SrAg2O2 [P-3m1, no. 164] / MACE-MPA-0 (machine-learned potential) / bulk modulus B: 82 GPa
IrNdAs [I41md, no. 109] / SevenNet-l3i5 (machine-learned potential) / bulk modulus B: 117 GPa
CSi7 [P-4m2, no. 115] / r²SCAN / bulk modulus B: 111 GPa
Al4NiCoAg2 [P4mm, no. 99], on the lattice of Ru2CoNiAl4 / PET-OMat-S (machine-learned potential) / bulk modulus B: 197 GPa
Cs2KHfOF5 [I4mm] / LDA / bulk modulus B: 49 GPa
Li4NiN2 [Immm] / PET-OMat-S (machine-learned potential) (remark: not the ground state) / bulk modulus B: 48 GPa
RuSiO4 [Cmmm, no. 65] / BEEF-vdW / bulk modulus B: 249 GPa
Mn5WTi4 [P4/mmm, no. 123] / PET-OMat-S (machine-learned potential) / bulk modulus B: 179 GPa